DFT results

r²SCAN run on lanthanum nickel aluminum germanide LaNiAl4Ge2 (R-3m, no. 166), biaxially strained by -2% in the (0001) plane (remark: without LO-TO splitting) finished: top zone-centre optical mode = 335 1/cm
GGA-PBEsol run on chalcopyrite ZnGeP2, biaxially strained by -1% in the (110) plane (remark: doubtful) finished: average ε∞ = 12.15, orientationally averaged refractive index in the long-wavelength limit = 3.486 [measured: unstrained ZnGeP2 (chalcopyrite, I-42d): electronic permittivity 10.07, refractive index 3.1 (mid-infrared)]